DFT results

Within RPA@r2SCAN, tetragonal Ti2MoN3 (P4/mmm) (remark: doubtful: the cell and its end members may not have kept one structure) is found to have a mixing energy relative to MoN and TiN in the Pm-3m structure of -13.57 meV/atom.